First-principles data

Crystal, Space group, Case, Theory, Remark, Isotropic part of the ¹¹⁵In hyperfine interaction [MHz], Axial hyperfine parameter b for indium-115 (with A∥ = a + 2b) [MHz]
bixbyite In2O3, Ia-3, "Rh on In's site, charge +1, spin 1/2, on the In site with 6 O at a mean 2.18 Å, about Ci symmetry, nucleus: In with 6 O at 2.11 to 2.29 Å, 3.34 Å from the atom with the most spin, mean of 2 alike", HSE, the isotropic part lacks core polarization, 75.6, 6.49